Crystal & Symmetry & Case & Functional & Remark & ¹¹B Fermi contact term A_iso [MHz] & b(¹¹B) (A∥ = a + 2b) [MHz] \\
\hline
h-BN & P63/mmc & Si-vacancy pair (SiB–VB), at the measured lattice, charge -1, spin 1/2, about C1 symmetry, nucleus: B with 3 N at 1.39 to 1.47 Å, 3.89 Å from the atom with the most spin & r2SCAN on HSE06 geometries & in a test radical the isotropic part was over 25% off the all-electron value & 11.2 & 3.93 \\